Simulation summary

[PBEsol (partly with r²SCAN force constants) + T-matrix and Boltzmann transport] β-gallia, Cu_Ga center, octahedral Ga site, neutral charge state with 2 unpaired electrons, defect concentration 1×10²⁰ cm⁻³ (remark: the same calculation in r2SCAN missed its lab check; leaves out scattering by the defect's spin or reorientation; the longest shear waves are probably too slow): mean phonon-defect scattering rate from the mass change alone (1 THz) = 0.00073 ns⁻¹
[HSE06] a regular C-C bond with added 2 H near the interface of SiO2 on the polar faces of 4H-SiC (model 4), 1.1 Å into the 4H-SiC from interface 1, the Si face, (0001), of 4H-SiC against SiO2 (remark: one site in one model; one charge is only metastable; the passivant doesn't stay bonded at the defect; the defect moves or rebonds away from this site; this method missed its lab check): transition level above valence band of 4H-SiC (+4/+2) = -0.87 eV, transition level above valence band of 4H-SiC (+3/+2) = -2.06 eV
[r²SCAN] In-Ga-Zn oxide (amorphous, 10:1:1 metal atomic ratio), O atom (bonded to 2 In and 1 Ga; 3.00 Å from the defect) at interstitial H (charge -1; as H on metal; nearest metals In at 1.9 Å, In at 2.3 Å, In at 2.9 Å, Ga at 3.1 Å and Ga at 3.4 Å) (remark: not checked against measurements; a learned potential made the glass; usually not the lowest form at this charge; without the cell's charged background, about 0.2 eV higher per unit of positive charge; with the core hole its sign may differ): initial-state O 1s binding-energy shift (relative to its element's mean in the defect-free film) = 0.14 eV, initial-state O 1s binding-energy shift (relative to the same atom without the defect) = 0.11 eV
[binary-encounter-Bethe (BEB) theory on Hartree-Fock orbitals with an ωB97M-V threshold] gaseous ZnCl2(OMe2), name: dichloro(dimethyl ether)zinc (remark: not checked against measurements): total electron-impact ionization cross section at 12 eV = 0.316 Å², total electron-impact ionization cross section at 15 eV = 2.02 Å², total electron-impact ionization cross section at 20 eV = 5.27 Å², total electron-impact ionization cross section at 30 eV = 10.2 Å², total electron-impact ionization cross section at 50 eV = 14.5 Å², total electron-impact ionization cross section at 70 eV = 15.6 Å²